A-type lanthanum(III) oxide, Al_La-F_O complex, charge 0, spin 1/2, on the O site with 6 La at a mean 2.73 Å, about C1 symmetry, nucleus: La with 6 O at 2.34 to 2.94 Å and 1 F at 2.72 Å, with the most spin
functional: HSE06
remark: the cell is far too small for this state; the isotropic part lacks core polarization
¹³⁹La A-tensor principal component (smallest in magnitude): 42.5 MHz
intermediate-magnitude principal value of the ¹³⁹La hyperfine tensor: 43.1 MHz
largest-magnitude principal value of the ¹³⁹La hyperfine tensor: 71.4 MHz

sapphire (aluminium oxide), Ga_Al-La_Al complex, charge +1, spin 1/2, about C1 symmetry, nucleus: La with 10 O at 2.14 to 3.04 Å, part of the defect, 4.16 Å from the atom with the most spin
functional: HSE06
remark: the isotropic part lacks core polarization
¹³⁹La A-tensor principal component (smallest in magnitude): -5.31 MHz
intermediate-magnitude principal value of the ¹³⁹La hyperfine tensor: -5.67 MHz
largest-magnitude principal value of the ¹³⁹La hyperfine tensor: 114 MHz